First-principles data

formula, symmetry, functional, net spin moment [μB per atom]
Mn₇CuN₂, P4/mmm, LAK, 2.51
Ni₃Cu₂Co₂, C2/m, DFT (r2SCAN), 0.78